In experiments on unstrained SnTe (Fm-3m), the band gap is 0.18 eV. r2SCAN+rVV10 predicts that orthorhombic SnTe [Cmcm, no. 63] (-1.5% uniaxial strain along [100]) (remark: doubtful: the gap is so narrow that the bands may be crossed or inverted) has a theoretical direct band gap of 0.686 eV.
PBE+D3(BJ) predicts that rhombohedral SrSbSe₃ [R3̄, no. 148] has a ΔEf of -0.77 eV atom⁻¹.
PBE+U predicts that Eu2Ru5Ga9 [I4/mmm] has a largest atomic spin magnetic moment of 6.680 μB.
r²SCAN predicts that RbAu [Pm-3m] (on the lattice of CsAu) has a Poisson's ratio (Voigt–Reuss–Hill average) of 0.192, a polycrystalline longitudinal elastic wave velocity vl of 1.643 km s⁻¹, a transverse acoustic velocity vT in polycrystalline form of 1.014 km s⁻¹ and an elastic-constant Debye temperature TD of 98.07 K.